DFT results

antipolar orthorhombic (Pbca) ZrO2 with Lu on 6.25% of the cation sites and compensating vacancies on 1.56% of the O sites, stress-free, one quasi-random Zr30Lu2O63 cell
functional: HSE06 on r2SCAN+rVV10 geometries
remark: not checked against measurements
relative energy with respect to the ferroelectric Pca2_1 phase: -3.6 meV per formula unit

isolated slab with 6 metal-atom layers built from bulk ferroelectric Pca21 HfO2 in the (010) orientation, polar axis ∥ c, biaxial strain ε = +3%, uncapped
functional: r2SCAN+rVV10
remark: not checked against measurements
ΔE_bulk of the parent crystal at the same strain vs. the strain-free m-phase (P21/c): 117.7 meV per cation

gaseous SiCl(NHMe), name: chloro(methylamido)silicon
functional: ωB97M-V//ωB97X-D3(BJ)
ΔE_relax (cation, neutral geometry → cation geometry): -0.56 eV

hydroxylated (-111) surface of monoclinic ZrO2, with 4.5 bridging OH groups per nm², reaction Mo(NMe2)4 → Mo(NMe2)3* + NMe2* (with further changes of bonds; Mo(NMe2)4 = tetrakis(dimethylamido)molybdenum), 1.33 nm² supercell, gas pressure 10 Pa
functional: transition-state theory on r2SCAN+rVV10
remark: this method missed its lab check on sticking probabilities; a lower path may exist; includes a rearrangement of the surface; its electronic state is in doubt; other bonds change too; with estimated vibrations
log₁₀ of the net reaction rate per surface site (s⁻¹) at 150 °C, side reactions ignored: -5.0
log₁₀ of the net reaction rate per surface site (s⁻¹) at 250 °C, side reactions ignored: -4.4
log₁₀ of the net reaction rate per surface site (s⁻¹) at 350 °C, side reactions ignored: -4.6
log₁₀ of the net reaction rate per surface site (s⁻¹) at 450 °C, side reactions ignored: -4.8

Ti substituting for Ni at the Σ3 (112)[1-10] symmetric tilt grain boundary in CsCl-type NiAl, 1.24 solute atoms per nm²
functional: r2SCAN
remark: not checked against measurements
minimum E_seg with respect to an equivalent bulk NiAl site (negative if bound): -0.67 eV

SiH4* + F* -> SiH3* + HF* on Mo (111)
functional: optB88-vdW//rev-vdW-DF2
remark: not checked against measurements
ΔE_rxn (species adsorbed separately): -0.02 eV

silicon (001) (clean, 2x1 reconstruction), band of the Si-H stretch of SiH bonded to three Si (one mode per cell) at the reacting site after the step NH3(g) → NH2* + H* (at the two atoms of one dimer (bare Si and bare Si)), 2.4 nm² supercell
functional: PBEsol
remark: the product may have lower forms
avg. bond length (stretching bonds): 1.507 Å

aqueous cleavage of the Ge-Si bond of Ge(OSiH3)3-SiH3 (a cluster model of SiGe under its native oxide) by F⁻, 3 additional explicit H₂O, etchant at 1 mol L⁻¹, associative reaction path
functional: LC-ωPBE-D3(BJ)/SMD//B3LYP-D4
remark: this method missed its lab check; no saddle was found, so a constrained structure stands in for it; in ωB97M-V/SMD it lies below a neighboring minimum, so is no barrier from that side
Gibbs free energy of the first transition state (Ge-F bond formation) relative to the separated reactants at 25 °C: 32.0 kJ mol⁻¹

gaseous TeO2F2, name: difluorodioxotellurium
functional: B2GP-PLYP-D3(BJ)//ωB97X-D3(BJ)
remark: not checked against measurements
IP_vert: 12.87 eV
adiabatic ionization energy: 12.22 eV
VEA: 2.01 eV
vertical detachment energy (VDE) of the anion: 4.81 eV

α-Al2O3, bromine replacing oxygen (Br(O)), q = +1, defect density 1×10²⁰ cm⁻³, without phonon-carrier scattering, orientational average
functional: r2SCAN + T-matrix and Boltzmann transport
remark: this method missed its lab check on dopants that give free carriers; the defect's scattering is probably a little low
lattice thermal conductivity κL at 300 K for a boundary mean free path of 20 nm: 10.6 W/(m·K)
lattice thermal conductivity κL at 300 K for a boundary mean free path of 100 nm: 16.4 W/(m·K)
lattice thermal conductivity κL at 300 K for a boundary mean free path of 1000 nm: 23.7 W/(m·K)

amorphous indium gallium zinc oxide with an atomic ratio of In:Ga:Zn = 5:1:3, O atom (neighbours Ga at 1.82 Å (which has 3 O), Zn at 2.01 Å (5 O), Zn at 2.02 Å (5 O), In at 2.40 Å (6 O); 2.68 Å from the defect) at an O vacancy (charge +1; the missing O was bonded to 2 In, 1 Ga and 1 Zn; nearest metals Ga at 1.8 Å, Zn at 2.0 Å, In at 2.5 Å, In at 3.0 Å and Ga at 3.5 Å)
functional: LAK on r2SCAN geometries
remark: not checked against measurements; a learned potential made the glass; this form is never the stable one in HSE06
one-third of the trace of the ¹⁷O hyperfine tensor: -25.1 MHz
smallest-magnitude ¹⁷O A-tensor principal component: -13.2 MHz
¹⁷O hyperfine coupling Ayy (intermediate-magnitude principal value): -13.9 MHz
principal ¹⁷O HFCC (largest in magnitude): -48.1 MHz

α-Si3N4 in P31c, bismuth replacing silicon (Bi(Si)), Wyckoff position 6c, coordinated by 4 N at an average distance of 1.74 Å
functional: DD-RSH-CAM
remark: a further charge may be stable; this method missed its lab check
highest stable defect charge state: 1 e

tungsten-doped R3m InGaZnO4 with a dopant concentration of 3.1×10²¹ cm⁻³ (25% of the gallium sites), Ga/Zn layer-ordered crystal, periodic neutral dopants on Cs sites, pristine r2SCAN cell, no SOC
functional: TASK on r2SCAN geometries
remark: the same calculation in HSE06 missed its lab check; another form is close in energy, and other methods may prefer it; dopant states pin the Fermi level, so the carrier count is an estimate
calculated doping-induced change in the separation of the host-like conduction and valence band edges: -0.154 eV

Ru in P63/mmc, Sc replacing Ru at the coherent twin interface with (10-11) twin plane
functional: RPBE on r2SCAN geometries
remark: not checked against measurements; the reference site may not be converged
segregation energy E_seg at the fault-plane site with the smaller atomic volume, negative if segregation is favourable: 0.137 eV
E_seg at the most stable site near the fault, negative for binding: -0.441 eV

gas-phase dissociative ionization e⁻ + RhCp(N2) → Rh(N2) + Cp⁺ + 2 e⁻
functional: ωB97M-V//ωB97X-D3(BJ)
remark: not checked against measurements; a ground state's spin is unsure
minimum energy thermochemically required for the reaction at 0 K: 11.29 eV

F⁻ production by DEA to gas-phase TiF(OH)2 with Ti(OH)2 as the neutral fragment
functional: B2GP-PLYP-D3(BJ)//ωB97X-D3(BJ)
remark: not checked against measurements
minimum energy thermochemically required for the reaction at 0 K: 2.96 eV

FeSi2 in P4/mmm, randomly placed Fe atoms on Si sites, 6.2 per 100 lattice sites, or 9% of the Si sites, begun with parallel moments, atoms at rest, averaged over directions
functional: r2SCAN + Kubo-Greenwood on PBEsol geometries
remark: not checked against measurements; the true value may be far higher, owing to localization; the host has few or slow carriers, so it may be off severalfold; functionals differ widely on it; this functional tends to overestimate metals' moments
spin-resolved residual resistivity for spin aligned with the starting magnetization: 320 uOhm cm
spin-down residual resistivity (spin antiparallel to the initial moments): 800 uOhm cm

2H-MoS2 in P63/mmc, silver replacing molybdenum (Ag(Mo))
functional: DD-RSH-CAM
remark: less sure for a partly filled d or f shell
trap level Et − Ev (0/-1): 0.55 eV
trap depth Ec − Et (0/-1): 0.92 eV
trap level Et − Ev (-1/-2): 1.09 eV
trap depth Ec − Et (-1/-2): 0.37 eV

non-crystalline SiO2 carrying 4.1 Si-CH3 moieties per nm², etch step (*O)3Si(CH3) + HF(g) + NH3(g) → (*O)2SiF(CH3) + *OH + NH3(g) (HF breaking the Si-O back bond, with NH3 as the proton's relay), at the Si atom initially coordinated to three O at 1.61, 1.64 and 1.66 Å and one C at 1.84 Å, breaking the 1.66 Å bond, 1.45 nm² supercell
functional: rev-vdW-DF2//r2SCAN+rVV10
remark: r2SCAN+rVV10 missed its lab check on barriers; a better way to the gas may need less; may include the release of crowding strain; one patch of a glass that a learned potential made; one site of one small amorphous model
overall activation barrier including desorption (largest uphill energy difference from any state to a later one): 0.75 eV

amorphous indium zinc oxide with an atomic In:Zn ratio of 1:3, O atom (bonded to 4 Zn; 3.52 Å from the defect) at interstitial H (charge -1; as a hydroxyl; nearest metals Zn at 2.4 Å, Zn at 2.4 Å, In at 2.5 Å, In at 2.6 Å and Zn at 3.4 Å)
functional: LAK on r2SCAN geometries
remark: such values missed their lab check; a learned potential made the glass; it may ionize in a larger cell; metals trap two of the electrons, and in HSE06 such forms are almost never as stable as charge +1
¹⁷O quadrupolar coupling constant C_Q: 2.39 MHz

wurtzite AlN with Y on 25% of the cation sites, stress-free, one quasi-random Al36Y12N48 cell, single domain
functional: PBEsol
remark: the same calculation in r2SCAN+rVV10 missed its lab check
piezoelectric charge constant d33: 14.7 pm/V
piezoelectric charge constant d31: -6.2 pm/V
piezoelectric charge constant d15: -5.2 pm/V
d33,f (clamped film, along c): 8.56 pm/V

oxygen vacancy in amorphous indium–gallium–zinc oxide (In:Ga:Zn atomic ratio 3:1:2), mean over 4 sites with 1 In + 1 Ga + 2 Zn around the O site, Fermi level at the conduction band minimum, against ½O2
functional: HSE06
remark: a learned potential made the glass; not checked against measurements; some of its traps are shallow in r2SCAN, and may ionise in a larger cell
energy required to form the defect in charge state 0: 3.58 eV

the reaction CH3CH(CH3)NCH(O)CHNCH(CH3)CH3* → CH3CH(CH3)NCHCHO* + CH3CH(CH3)N* on Ni(111)
functional: r2SCAN+rVV10//rev-vdW-DF2
remark: the same calculation in rev-vdW-DF2 missed its lab check
forward barrier Ea,fwd, referenced to the adsorbed reactant: 0.72 eV

an O vacancy near the interface of amorphous Al2O3 on amorphous In3GaZn2O8, 1.3 Å into the amorphous In3GaZn2O8 from interface 1, total charge 0, reaction: the O vacancy + H2 → 2 H on its cations
functional: HSE06 + transition-state theory with a kT/h prefactor
remark: one path at one site in one model; an end point may not be fully relaxed; not checked against measurements
lg(kf/s⁻¹), ZPE-corrected, at 125 °C: 5.7
lg(kf/s⁻¹), ZPE-corrected, at 400 °C: 8.9
zero-point-corrected log10 of the reverse reaction rate in s⁻¹ at 125 °C: -4.5
zero-point-corrected log10 of the reverse reaction rate in s⁻¹ at 400 °C: 2.9